{"formula": "reaction Ru(chd)(CO)3* → Ru(chd)(CO)2* + CO* on Al-terminated RuAl(100) precovered with 1.9 CH3CH(CH2)CH3 per nm²", "case": "1.61 nm² cell, chd: 1,3-cyclohexadiene", "xc": "rev-vdW-DF2", "remark": "DFT didn't follow the whole path", "ruthenium-carbon distance in the activated complex (bond being broken) [Å]": 2.85, "magnitude of the imaginary frequency at the transition state in the rigid-slab approximation [cm-1]": 27, "net QTAIM charge on the adsorbate in the transition state [e]": -2.74, "E_ZPE(TS) − E_ZPE(IS) [eV]": -0.04}
{"formula": "conversion of adsorbed Ru(acac)2(CO)2 into adsorbed Ru(acac)2(CO) plus adsorbed CO on Ru(10-15) covered beforehand with 8.9 H per nm²", "case": "1.69 nm² cell, acac: acetylacetonate", "xc": "rev-vdW-DF2", "ruthenium-carbon distance in the activated complex (bond being broken) [Å]": 2.67, "magnitude of the imaginary frequency at the transition state in the rigid-slab approximation [cm-1]": 46, "net QTAIM charge on the adsorbate in the transition state [e]": -0.67, "E_ZPE(TS) − E_ZPE(IS) [eV]": -0.01}